First-principles data

When the gas-phase dissociation Y(OMe)3 → Y(OMe)2 + OCH3 is calculated with B2GP-PLYP-D3(BJ)//ωB97X-D3(BJ) (remark: not checked against measurements), the energy required to break the bond at T = 0 K is 4.72 eV. When the reaction BC* → B* + C* on Si-terminated tetragonal MoSi2(112) is calculated with r2SCAN+rVV10//rev-vdW-DF2 (remark: not checked against measurements; the surface itself rearranges; an adsorbed atom has sunk below the surface), the ΔE_rxn (species adsorbed separately) is 0.95 eV. When an N atom (bonded to 2 C and Si; accepting an H bond from O) of intact adsorbed SiH3(NiPr2) on hydroxylated m-HfO2(-111) with terminal and bridging OH coverages of 2.3 and 2.3 nm⁻² (areal coverage of 0.76 per square nanometer) is calculated with r2SCAN ΔSCF on r2SCAN+rVV10 geometries (remark: not checked against measurements), the N 1s binding energy shift relative to N bonded to 2 C and Si in gas-phase SiH3(NiPr2) is -0.67 eV, the initial-state part of the N 1s shift (relative to N bonded to 2 C and Si in gaseous SiH3(NiPr2)) is 0.54 eV and the final-state (screening) part of the N 1s shift (relative to N bonded to 2 C and Si in gaseous SiH3(NiPr2)) is -1.21 eV. We ran PBEsol + Kubo-Greenwood on Si randomly substituted for Ta in Ta (Im-3m, No. 229) (c = 12.0/100 per lattice site, no phonons, direction-averaged) (remark: not checked against measurements) and found that its ρ_0 is 65.8 micro-ohm cm and its residual electrical resistivity normalized by defect concentration is 5.5 μΩ cm per % of sites. We ran r2SCAN-D4/SMD//B3LYP-D4 on the aqueous reaction in which H2O2 oxidizes the silicon–silicon bond of SiHF-Si on an edge of the hydrogen-capped ten-silicon cage representing the silicon (100) face (stepwise oxidation mechanism, 3 additional explicit waters, etchant concentration 1 mol/L) (remark: this method missed its lab check) and found that its relative Gibbs energy of the pre-reactive complex (25 °C, separated reactants as zero) is 28.1 kJ/mol, its free energy of the adduct intermediate relative to the isolated reactants at 25 °C is 38.5 kJ/mol, its relative free energy ΔG of transition state 2 (2 H transfers accompanying Si–O formation and rupture of Si–Si and O–O) at 25 °C with the separated reactants taken as zero is 41.4 kJ/mol and its G_rel of the product complex (25 °C, reference: infinitely separated reactants) is -464.7 kJ/mol. When Ti(NH3)Br4 adsorbed on N/Ti-terminated TiN(100) is calculated with r2SCAN+rVV10//rev-vdW-DF2 (remark: the same calculation in rev-vdW-DF2 missed its lab check), the E_f (vs. Ti(s), HBr(g), NH3(g), H2(g)) is -10.59 eV. When the reaction O-Ta(NMe2)4* + H2O → O-Ta(NMe2)3(OH)* + HNMe2 (co-reactant's ligand exchange; following O-H* + Ta(NMe2)5 → O-Ta(NMe2)4* + HNMe2; the grafted Ta is bonded to one O of the surface) on α-cristobalite SiO2(101) terminated by 4.9 non-geminal single silanol groups per nm² (in-plane supercell area 1.63 nm²) is calculated with r2SCAN+rVV10, the Ta–O distance for the bond formed in the reaction, in the product is 1.91 Å. We ran LDA on Pca2₁ Hf0.5Zr0.5O2 with 3.12% Mg on cation sites, compensated by vacancies on 1.56% of O sites ((111)-oriented film at +1% epitaxial strain, biaxial, one Zr16Hf15MgO63 special quasirandom structure, uniform switching through the Pbcm phase, oxygen ions passing through the cation planes) (remark: not checked against measurements) and found that its polarization reversal barrier is 151.5 meV per formula unit, its E_reversed − E_initial (dopants fixed in place) is -0.3 meV per formula unit and its ½ΔP on switching, c-axis component is 67.2 μC/cm2. We ran B2GP-PLYP-D3(BJ)//ωB97X-D3(BJ) on gaseous PtMe3 (name: trimethylplatinum) (remark: not checked against measurements) and found that its vertical ionization potential is 7.34 eV, its ionization energy (adiabatic) is 6.41 eV, its vertical first electron affinity is 1.05 eV, its adiabatic electron affinity is 1.97 eV and its anion VDE is 2.84 eV. When the reaction Al(CH3)3* → Al(CH3)2* + CH3* on Al/Ni-terminated NiAl(110) precovered with 1.2 iPr-amd per nm² (1.64 nm² cell, iPr-amd: N,N'-diisopropylacetamidinate) is calculated with RPBE//rev-vdW-DF2 (remark: the saddle has no imaginary mode on a rigid slab; the clean surface's cell may differ in width), the change in transition-state energy from the clean surface, with both energies relative to the gas is 1.35 eV. We ran r2SCAN ΔSCF on r2SCAN+rVV10 geometries on a C atom (bonded to 3 H and C; one of 2 alike) of intact adsorbed HNEt2 on pristine (010) facet of Pnma NiSi (smallest lattice constant b) (areal coverage of 0.89 per square nanometer) (remark: not checked against measurements; the thin slab distorts; the surface is metastable, as it has a lower form) and found that its initial-state part of the C 1s shift (relative to C bonded to 3 H and C in gaseous HNEt2, after adding the adsorbate-free surface's work function) is 1.66 eV. When Al,Ce-codoped polar orthorhombic (Pca2_1) HfO2 with Al on 6.25% and Ce on 3.12% of the cation sites and compensating vacancies on 1.56% of the O sites (fully relaxed, one Hf29Al2CeO63 special quasirandom structure (SQS), single-domain, x_1 along the long axis and x_3 along P, with P referenced to fluorite) is calculated with PBEsol (remark: not checked against measurements), the C44 is 81 GPa, the C55 is 65 GPa and the C66 is 111 GPa. We ran RPBE//rev-vdW-DF2 on the reaction Ru(cyclo[CCHCHCHCHCH])* → Ru* + cyclo[CCHCHCHCHCH]* on Ru/Si-terminated CsCl-type RuSi(110) (remark: this method puts whole depositions too far uphill) and found that its ΔE_rxn (species adsorbed separately) is 0.76 eV. When Cu at the Cd position in cubic CdTe is calculated with r2SCAN+rVV10, the Bader charge of the Cu atom in charge state -1 is 0.24 e. We ran PBE0-D3(BJ)//ωB97X-D3(BJ) on the gas-phase dissociative electron attachment e⁻ + MoCpF → MoCp + F⁻ (remark: not checked against measurements) and found that its reaction threshold energy from thermochemistry at 0 K is 3.16 eV. When a B–Fe defect pair (B_Si–Fe_i) in diamond cubic Si (Fd-3m, No. 227) (charge +1, spin 2, about Cs symmetry, nucleus: Si with 4 Si at 2.36 to 2.42 Å and 1 Fe at 2.74 Å, 2.74 Å from the atom with the most spin) is calculated with PBEsol on HSE06 geometries, the N↑ − N↓ in the atom's Voronoi cell is 0.029 electrons. We ran ωB97X-D3(BJ) on the gas-phase reaction RuO4 + HOSiH2OSiH2OH → RuO3(OSiH2OSiH2OH)(OH) (second reactant: a molecular model of a pair of neighbouring silanols; surface modeled: silica) and found that its ΔS‡(298 K, 1 bar) relative to separated reactants on the singlet surface is -182.0 J/(mol K) and its zero-point energy correction to the activation enthalpy from separated reactants (singlet pathway) is -3.5 kJ/mol. When a surface Zr atom (bonded to 6 O, and to Cl of the adsorbate; 1.6 Å below the adsorbate-free surface's top heavy atom) beside reacted Cl2 (split into Cl (on Zr) and ClHO (with OH from the slab, on Zr)) on hydroxylated monoclinic ZrO2(-111), with 4.5 bridging OH per nm² (coverage 0.75 per nm²) is calculated with PBEsol ΔSCF on r2SCAN+rVV10 geometries (remark: its lab check passed, but had no case like this; its calibration, in a metal, may not carry over; other products may be lower; less sure for a transition metal in a compound), the E_B(Zr 3d5/2) (adsorbate-free surface E_vac = 0, calibrated to one experimental line) is 185.50 eV. We ran r²SCAN on C_i at the Si-terminated core of the 90° Shockley partial of a basal-plane dislocation in SiC (P63mc, No. 186) (4H polytype, Burgers vector 1/3⟨1-100⟩, line along ⟨11-20⟩, glide plane (0001), core structure: glide set, with the double-period reconstruction, one defect per 12.3 Å of line) and found that its relaxation volume in the bulk, charge state 0 is 13.3 Å3. We ran r²SCAN on the γ-line for a rigid shift of 1/2[110] on the (001) plane of Ge (Fd-3m, No. 227) (glide plane in the 1.42 Å interlayer gap) (remark: not checked against measurements) and found that its unstable stacking fault energy γ_usf with relaxation only normal to the slip plane is 2133 mJ/m², its position of the unstable stacking fault as a fraction of the slip vector (normal relaxation only) is 0.5 and its theoretical shear strength from the maximum slope of the γ-surface slip path, with relaxation only perpendicular to the slip plane is 19.10 GPa. We ran transition-state theory on RPBE//r2SCAN+rVV10 on the reaction Si2Cl6 → SiCl3* + SiCl3* (dissociative adsorption; SiCl3 = trichlorosilyl) on bare β-Si3N4(0001) (A_cell = 1.50 nm²) (remark: r2SCAN+rVV10 missed its lab check on barriers) and found that its log10 of the rate constant (s⁻¹) for reaction from the adsorbed state at 100 °C is -7.3, its log10 of the rate constant (s⁻¹) for reaction from the adsorbed state at 200 °C is -2.9, its log10 of the rate constant (s⁻¹) for reaction from the adsorbed state at 300 °C is -0.1 and its log10 of the rate constant (s⁻¹) for reaction from the adsorbed state at 400 °C is 1.9. We ran r2SCAN+rVV10 on pyrrole adsorbed on bare monoclinic WO3(001) (coverage 0.92 per nm², intact) and found that its sum of the net atomic Bader charges over the adsorbate is 0.15 e and its adsorbate-induced shift of the vacuum level is -0.49 eV. We ran LDA on polar orthorhombic (Pca21) ZrO2 with Ce on 6.25% of the cation sites (clamped to the polar phase's (001) plane at 0% biaxial strain, in its own lowest orientation, one quasi-random Zr30Ce2O64 cell) (remark: not checked against measurements) and found that its relative energy (polar Pca2_1 film = 0) is 0.0 meV per formula unit. We ran RPBE ΔSCF on r2SCAN+rVV10 geometries on a C atom (bonded to H and 2 C, and to 2 Ru of the surface; one of 2 alike) of intact adsorbed CoCp2 on pristine RuAl (110) facet (areal coverage of 1.00 per square nanometer) (remark: its lab check passed, but had no case like this; partly dissociated, with a bond stretched by over 18%; at best metastable, as a reacted form is lower) and found that its BE(C 1s) relative to the Fermi edge with single-line experimental calibration is 284.72 eV. When an O atom (bonded to 2 Ga and 2 Zn; 2.93 Å from the defect) at an O vacancy holding one H (charge +1; as H on metal; the missing O was bonded to 1 In, 1 Ga and 2 Zn; nearest metals Ga at 1.7 Å, Zn at 2.1 Å, Zn at 2.3 Å, In at 2.8 Å and Ga at 3.5 Å) in amorphous In-Ga-Zn-O (In:Ga:Zn = 1:3:2) is calculated with LAK on r2SCAN geometries (remark: such values missed their lab check; a learned potential made the glass), the C_Q(¹⁷O) is 2.67 MHz. When the sublimation 1/3 Ru3(CO)12(s) → RuC4O4(g) (molecular crystal, space group P21/c, 4 formula units per primitive cell) is calculated with r2SCAN+rVV10//rev-vdW-DF2 (remark: the same calculation in rev-vdW-DF2 missed its lab check on differences between like compounds), the static sublimation energy without vibrational contributions is 177.8 kJ/mol and the heat of sublimation at 298 K is 171.5 kJ/mol. We ran r²SCAN on an In atom (bonded to 5 O; to 6 O without the defect; 2.24 Å from the defect) at an O vacancy (charge +2; the missing O was bonded to 2 In and 2 Zn; nearest metals In at 2.2 Å, Zn at 2.3 Å, Zn at 2.4 Å, In at 2.5 Å and In at 3.4 Å) in amorphous In-Ga-Zn-O (In:Ga:Zn = 4:2:3) (remark: such values missed their lab check, which had only other elements; a learned potential made the glass) and found that its ¹¹⁵In C_Q is -254 MHz and its η (EFG) is 0.43. We ran r2SCAN with HSE06 band edges on As on Hf's site in HfZrO4 (Cmmm) (remark: this method missed its lab check) and found that its max. stable charge state q is 1 e and its q_min (lowest stable charge state) is -1 e. When a surface Mo atom (bonded to 10 Mo, and to C of the adsorbate; level with the adsorbate-free surface's top heavy atom; one of 3 alike) beside the adsorbed product of the step NMe2* → NMe* + CH3* (earlier: NMe2 is adsorbed alone) on pristine Mo(110) (areal coverage of 0.89 per square nanometer) is calculated with RPBE ΔSCF on r2SCAN+rVV10 geometries (remark: its lab check passed, but had no case like this; the product may have lower forms), the BE(Mo 3d5/2) relative to the Fermi edge with single-line experimental calibration is 227.73 eV and the Mo 3d5/2 CLS relative to the substrate component is -0.16 eV. We ran RPBE//rev-vdW-DF2 on Ru(chd)(CO)2 adsorbed on Ru(0001) (chd: 1,3-cyclohexadiene) (remark: the same calculation in rev-vdW-DF2 missed its lab check) and found that its E_f (vs. Ru(s), CH4(g), H2O(g), H2(g)) is 9.95 eV. We ran HSE06 on Co at the Ga position in hexagonal GaN (charge 0, spin 2, about Cs symmetry, nucleus: Co with 4 N at 1.94 to 1.96 Å, part of the defect and with the most spin) (remark: transition-metal guests' couplings missed their lab check; the orbital term is left out, and may be large) and found that its A_iso(⁵⁹Co) is -133 MHz and its axial hyperfine interaction constant b for Co-59 (A∥ = a + 2b) is 44.5 MHz. We ran HSE06-D3(BJ)//r2SCAN+rVV10 on the reaction GeCl2(g) + Cl* → GeCl3* (insertion in a surface bond) at a surface Ge atom next to Si on Si(001)-(2×1):Cl (A_cell = 2.36 nm²) (remark: not checked against measurements) and found that its initial-state adsorption energy ΔE_ads (negative if energetically favourable) is -0.47 eV and its relative energy of the product (non-interacting reactants taken as zero) is -0.84 eV.